First-principles data

compound & space group & method & mean distance from Si to its 6 nearest neighbours [Å] \\
\hline
HfSi$_{3}$O$_{8}$ & Immm & DFT-r2SCAN & 1.820 \\
GeSiO4 & P21/c & DFT-r2SCAN & 1.793 \\